Calculated properties

* Hf<sub>3</sub>Au<sub>5</sub> (space group P4/mmm): MACE-MPA-0 (machine-learned potential) (remark: without LO-TO splitting) highest optical phonon frequency at Γ 147 cm⁻¹
* Pd2SnPbF12 (space group R-3m): SevenNet-l3i5 (machine-learned potential) (remark: doubtful: the cell and its end members may not have kept one structure) alloy formation enthalpy from the R-3m parent compounds PdPbF<sub>6</sub> and PdSnF<sub>6</sub> -0.198 meV/atom
* PdCoO<sub>2</sub> delafossite, calcium-for-palladium substitution (Ca<sub>Pd</sub>), 1 in every 7 substituted: r2SCAN meta-GGA substitution energy E<sub>sub</sub> -2.77 eV
* ScTiNi4Al2 (space group P4/mmm), Si substituting for Al (14-fold site), 1 in 8: r2SCAN meta-GGA substitution energy E<sub>sub</sub> 0.04 eV
* BiSeCl (space group Pnma): r2SCAN+SOC (remark: doubtful: it includes the strain energy of another functional's geometry) heat of formation -0.71 eV per atom
* TeSe<sub>2</sub> (space group C2), neutral selenium vacancy (V<sub>Se</sub>), 24-site supercell: r2SCAN+D3(BJ)-ATM theoretical widest DOS gap near the Fermi level E<sub>F</sub> 0.647 eV, theoretical highest occupied to lowest unoccupied eigenvalue gap 0.647 eV
* Mn4LiCo7Si4 (space group Fd-3m), far pair: DFT (PBEsol) average DOS within approximately ±0.4 eV of the Fermi level 0.390 states/eV per atom, spin polarization P close to the Fermi level 61.43 %, total magnetization of the cell 36 Bohr magnetons, highest spin moment of any atom 3.007 Bohr magnetons
* Mn2Au3Al (space group P4mm): r2SCAN meta-GGA lattice parameter along the a axis 3.435 Å, c-axis length 8.399 Å
* Y<sub>2</sub>Sc<sub>4</sub>O<sub>9</sub> (space group Cm), neutral oxygen self-interstitial (O<sub>i</sub>), 30-site supercell: HSE06 hybrid DFT maximum host-atom displacement Δr<sub>max</sub> 0.693 Å
* LuMn<sub>6</sub>Sn<sub>6</sub> (space group P6/mmm), antimony-for-tin substitution (Sb<sub>Sn</sub>) (site 2 of 3), 1 in every 18 substituted: r2SCAN+rVV10 average DOS within approximately ±0.4 eV of the Fermi level 0.659 states/eV per atom, spin polarization P close to the Fermi level -43.48 %, total magnetization of the cell 61.49 Bohr magnetons, highest spin moment of any atom 3.754 Bohr magnetons
* Mg<sub>6</sub>Si<sub>2</sub>SO (space group C2/m): r2SCAN meta-GGA (remark: doubtful: the cell and its end members may not have kept one structure) alloy formation enthalpy from the Imma parent compounds Mg<sub>3</sub>SiO and Mg<sub>3</sub>SiS 51.37 meV/atom
* ordered ZnSe<sub>0.2</sub>Te<sub>0.8</sub>(100) slab (space group I-4m2), 6.4 Å slab: HSE06 hybrid DFT ionization potential (IP) 5.75 eV
* Sr<sub>3</sub>CoC<sub>3</sub>P<sub>3</sub> (space group P6<sub>3</sub>/m): DFT-LDA (remark: doubtful: it includes the strain energy of another functional's geometry) heat of formation -0.18 eV per atom
* TaMn<sub>3</sub> (space group P3m1), neutral manganese vacancy (V<sub>Mn</sub>) (site 2 of 5), tantalum-rich, 36 atoms/cell: r2SCAN meta-GGA (remark: not the ground state; doubtful: the cells may be in different spin or electronic states, so their differences needn't come from the stated change) defect formation energy 1.74 eV
* Ca<sub>2</sub>Al<sub>3</sub>(100) slab (space group Fdd2), 10.1 Å slab: r2SCAN meta-GGA mean distance to the closest neighbouring atom 2.808 Å, z<sub>max</sub> − z<sub>min</sub> of the slab's atomic positions 9.129 Å, minimum nearest-neighbour distance 2.596 Å
* GaAlNP (space group Cm), antimony-for-phosphorus substitution (Sb<sub>P</sub>) (site 2 of 3), 1 in every 9 substituted: r2SCAN meta-GGA lattice parameter along the a axis 13.22 Å, b 3.520 Å, c-axis length 8.302 Å, avg. dopant–NN distance (4 neighbors) 2.480 Å, ΔV<sub>atom</sub>/V<sub>atom</sub> 2.408 %